First-principles data

compound	system	theory	remark	E$_{ZPL}$ (hole capture, initial charge -1) [eV]	lattice relaxation energy for hole capture by the -1 charge state [eV]	⟨ħω⟩ (h⁺ capture, initial q = -1) [meV]	lower bound on the electron–phonon coupling strength (Huang–Rhys S) for hole capture at defect charge -1	classical barrier height E$_b$ for nonradiative h⁺ capture at q = -1 [eV]	vertical emission energy for radiative hole capture by the -1 state [eV]
ZnTe	$\mathrm{Ni_{Zn}}$	DD-RSH-CAM	this method missed its lab check on levels	2.21	0.19	19	10.3	5.29	2.02